Computed values

FeSn₂Ge in Cmce
functional: r2SCAN
maximum magnetic moment on an individual atom: 2.38 Bohr magnetons
magnetization: 0.31 T
magnitude of the spin polarisation P at the Fermi energy: 2 %
energy gain of the FM state over the most stable alternative spin configuration: 12 meV per magnetic atom

CaZrSe₃ in C2/m
functional: r2SCAN
formation energy from the elements: -1.85 eV/atom

Ti5AlSb2 in I4/mcm
functional: r2SCAN
modulus of elasticity in shear: 72 GPa
modulus of elasticity: 182 GPa

BaMnSb₂ in I4/mmm, (105) surface plane
functional: r2SCAN
surface energy per unit area: 0.52 J/m²